With DFT-r2SCAN, we obtain for MnTa3S6 (P6322) a second-order elastic constant C11 of 217 GPa, a second-order elastic constant C12 of 60.2 GPa, a second-order elastic constant C13 of 30.3 GPa, a second-order elastic constant C33 of 104 GPa and a second-order elastic constant C44 of 38.6 GPa.

Calculations on CuAgAl (C2/m) with DFT-r2SCAN yield a lightness (L*) of 83, an a* value of -2, a CIELAB yellow-blue coordinate b* of 0.00 and a CIE 1976 a,b chroma of 2.

With DFT-r2SCAN, we obtain for NaGaS2 (I-42d, tetragonal) a formation energy from the elements of -1.13 eV per atom.

Calculations on Li6Gd2UN6 (P-31m, trigonal) with DFT-HSE06 yield a calculated band gap of 2.42 eV.

Calculations on LaMg4Cu (P-62m, hexagonal) with DFT-r2SCAN yield a width of the hyperbolic region of 0.00 eV and an average interband ε₂ between 800 and 2500 nm of 43.

Calculations on KBCl4 (P21/m, monoclinic) with r2SCAN+rVV10 yield a K/G of 2.58, a longitudinal wave velocity of 3.09 km s⁻¹, a transverse speed of sound of 1.56 km s⁻¹, an average sound velocity of 1.75 km s⁻¹, a Debye temperature θ_D of 175 K and a κ_min of 0.39 W/m-K.

With DFT-r2SCAN, we obtain for ScPd6Sn2 (C2/m, monoclinic) a lightness (L*) of 77, an a* value of 3, a CIELAB yellow-blue coordinate b* of 2 and a CIE 1976 a,b chroma of 4.

With r2SCAN+rVV10, we obtain for RbAlTe2 (I4/mcm, tetragonal) a 4p orbital population per Rb atom (occupied states) of 6.0, a centroid of the occupied Rb 4p PDOS (E_VBM = 0) of -10.99 eV, a 3p orbital population per Al atom (occupied states) of 1.8, a 5s orbital population per Te atom (occupied states) of 1.7, a centroid of the occupied Te 5s PDOS (E_VBM = 0) of -10.19 eV and a 5p orbital population per Te atom (occupied states) of 4.7.

Calculations on LaCu3Pd4O12 (Im-3, cubic) with DFT-r2SCAN yield a log-log slope of magnetic moment versus volume of 0.11 and a bulk modulus of elasticity of 209 GPa.

With DFT-r2SCAN, we obtain for Ca2Pd2As (Immm, orthorhombic) a second-order elastic constant C44 of 16.5 GPa, a second-order elastic constant C55 of 13.0 GPa and a second-order elastic constant C66 of 51.1 GPa.

Calculations on Li3Ba2NbN4 (C2/c, monoclinic) with DFT-r2SCAN yield a mass per unit volume of 4.79 g/cc.

Calculations on BaMgAlSn2 (I-4m2) with DFT-r2SCAN yield a B_0 of 42 GPa.

Calculations on Cs3AgS2 (R-3c, rhombohedral) with r2SCAN+rVV10 shifted to the HSE06 gap yield a static refractive index n(0) of 1.92, an electronic dielectric constant of 3.68, a refractive index at a wavelength of 589 nm of 2.00, a Δn (long-wavelength limit) of 0.149, a refractive-index anisotropy at 589 nm of 0.182 and a ν_d of 15.

With DFT-r2SCAN, we obtain for GaCr3S5 (P1, triclinic) an atomic volume of 19.0 Å^3/atom.

With DFT-r2SCAN, we obtain for Bi3ReO8 (I213, cubic) a mean Bader atomic volume of bismuth of 19.9 Å^3, a mean Bader atomic volume of rhenium of 11.0 Å^3 and a mean Bader atomic volume of oxygen of 15.4 Å^3.

With DFT-r2SCAN, we obtain for Zr3Ag4Zn2 (Cccm, orthorhombic) a formation energy from the elements of -0.16 eV per atom.